Computed values

Within r²SCAN, Rh2PtTi2Al2 in P2_1/m (superlattice period 2 + 2) is found to have a mean separation ⟨d⟩ between aluminum and its 11 closest neighbors of 2.765 angstrom and a mean separation ⟨d⟩ between titanium and its 11 closest neighbors of 2.816 angstrom.